Simulation summary

HfZrTi2N4 [Pmmm] (-2.4% biaxial strain in the (100) plane) was studied in SevenNet-l3i5 (machine-learned potential), where its V/N equals 10.6 Å3/atom.